Calculated properties

sodium octafluoroprotactinate(V) in I4/mmm, Cd_{Na} (site 1 of 2), 1 in 6 by r²SCAN+D3(BJ)-ATM → total magnetic moment per cell 1 Bohr magnetons, maximum local spin moment 0.420 Bohr magnetons
H4CoO2Cl2 in C2/m, Te_{Cl}, 12.5% Te by WC → total magnetic moment per cell 11 Bohr magnetons, maximum local spin moment 2.469 Bohr magnetons
strontium lanthanum gallate in I4mm, Sr_{La}^{×}, 35-atom cell by WC (remark: doubtful) → total magnetic moment per cell 0.371 Bohr magnetons, maximum local spin moment 0.024 Bohr magnetons
NiCu in P-6m2, Fe substituting for Ni, 1 in 18 by DFT-PBE → total magnetic moment per cell 6.456 Bohr magnetons, maximum local spin moment 2.856 Bohr magnetons